B3LYP-D4/C-PCM predicts that the second intermediate in Ga–P bond cleavage of Ga(OH)₂(H₂O)-PH₂ (GaP cluster model) by H₃PO₄ in water (6 further explicit waters, etchant at 1 mol/L, a path on which the metal first binds the new group; at this point: with the bond whole and a new group other than water on the metal) has a Ga-P distance (bond to the leaving group) of 2.591 Å.
HSE06 on r²SCAN geometries gives a Ga atom (bonded to 4 O; 3.79 Å from the defect) at interstitial H (charge +1; as a hydroxyl; nearest metals Zn at 2.3 Å, Zn at 2.4 Å, Ga at 2.5 Å, Zn at 2.8 Å and Zn at 3.0 Å) in a-GaZnO (Ga:Zn = 1:2) (remark: such values missed their lab check; a learned potential made the glass) a quadrupole coupling C_Q of ⁷¹Ga of 23.6 MHz.
r2SCAN predicts that CuPd in Pm-3m (in tension along [100], other stresses relaxed) (remark: past the first instability in r2SCAN) has a distance between the Cu-Cu neighbours that the load stretches most (at 7.5% tensile strain) of 3.203 Å, a distance between the Cu-Cu neighbours that the load stretches most (at 8.8% tensile strain) of 3.241 Å and a distance between the Cu-Cu neighbours that the load stretches most (at 10% tensile strain) of 3.278 Å.
PBEsol on HSE06 geometries gives C on N's site next to C on N's site in Si2N2O in Cmc21 (charge 0, spin 1, about C1 symmetry, nucleus: Si with 1 O at 1.63 Å, 2 N at 1.72 to 1.73 Å and 1 C at 1.81 Å, 1.81 Å from the atom with the most spin) (remark: the isotropic part lacks core polarization) an isotropic ²⁹Si hyperfine coupling a of 13.8 MHz and an axial ²⁹Si hyperfine coupling b (A∥ = a + 2b) of 0.49 MHz.
r²SCAN+rVV10 predicts that the reaction Si-H + CH3OH → Si-OCH3 + H2 of one molecule with one Si-H bond in a-SiC:H with 42 at.% H (modeled as Si₄₀C₄₄H₆₀) (at one 1.5 Å bond picked for a low transition state and for a low product, with the attacked Si bonded to 1 H and 3 C, and the leaving H to 1 Si, in the product) (remark: the glass is a bond-switching model) has a Bader charge of the attacked Si of 2.88 e and a Bader charge of the molecule's O of -1.38 e.
r²SCAN ΔSCF on r²SCAN+rVV10 geometries predicts that an O atom (bonded to C) of intact adsorbed CO on amine-functionalized monoclinic HfO₂(001) bearing 3.8 bridging NH₂ and 3.8 bridging OH groups per square nanometer (adsorbate coverage of 0.95 per nm²) (remark: not checked against measurements; the surface is metastable, as it has a lower form; less sure, as electrons probably drifted into a level that the hole pulls down) has a core-level O 1s binding-energy shift (relative to O bonded to C in gaseous CO) of -2.92 eV and a final-state (screening) part of the O 1s shift (relative to O bonded to C in gaseous CO) of -3.17 eV.
r2SCAN gives Ti segregated at the Σ3 (112)[11̄0] symmetric tilt grain boundary in fcc Ir (on the Ir site under the strongest compression, 1 solute/0.72 nm²) (remark: this method missed its lab check) a segregation energy from a substitutional site in bulk Ir (negative if bound) of 0.20 eV.
CCSD(T) with measured sublimation enthalpies predicts that the reaction Cu(hfac)(vtms)(g) + 1/2 chd(g) → Cu(s) + Hhfac(g) + vtms(g) + 1/2 C6H6(g) (Hhfac: hexafluoroacetylacetone (enol), chd: 1,3-cyclohexadiene, hfac: hexafluoroacetylacetonate, vtms: vinyltrimethylsilane, SiC5H12) has a reaction enthalpy at 298 K of 0.31 eV.
HSE06 on r²SCAN geometries gives a Zn atom (bonded to 5 O at 1.95 to 2.45 Å) in a-InZnO (In:Zn = 1:2) (quenched structure 6, no defects) (remark: such values missed their lab check; a learned potential made the glass) a quadrupole coupling C_Q of ⁶⁷Zn of -23.2 MHz.
PBE0-D3(BJ)/SMD//B3LYP-D4 gives H₃PO₄ attack on a SiF₃-OSi(OH)₃ cluster representing SiO₂ with Si–O bond rupture in aqueous medium (etchant 1 mol dm⁻³, 1 additional explicit solvent water, associative mechanism) (remark: this method missed its lab check; the change with temperature is unreliable) a log10 of the Eyring rate per bond in s⁻¹ (80 °C, 1 mol/L of etchant) of 4.4 and a log10 of the Eyring rate per bond in s⁻¹ (160 °C, 1 mol/L of etchant) of 4.1.
rev-vdW-DF2//r²SCAN+rVV10 predicts that the reaction NH3(g) + CH3* → NH2* + CH4(g) (exchange with a surface group; the molecule's H atom bonds to the surface group's C atom, and the rest of the molecule stays on the surface) at a surface Ga atom on otherwise clean GaN(101̄0) under −1.5% in-plane strain (H on an adjacent N, 1.28 nm² surface cell) (remark: not checked against measurements; a higher saddle may lie on the way; the barrier may be largely the molecule's release from another site; the saddle covers only a later part of the step) has an activation barrier (from the adsorbed state) of 1.46 eV and a transition-state energy (relative to the separated reactants) of -0.10 eV.
r2SCAN gives C on Zn's site in MgZn7Se8 in F-43m (an ordered alloy, on the 24g site with 4 Se neighbours at a mean 2.46 Å) a distance from the C atom to its nearest neighbour, Se (charge +1) of 1.97 Å, a displacement of the C atom from the lattice site (charge +1) of 0.51 Å, a distance from the C atom to its nearest neighbour, Se (charge 0) of 2.23 Å, a displacement of the C atom from the lattice site (charge 0) of 0.08 Å, a distance from the C atom to its nearest neighbour, Se (charge -1) of 1.95 Å and a displacement of the C atom from the lattice site (charge -1) of 1.37 Å.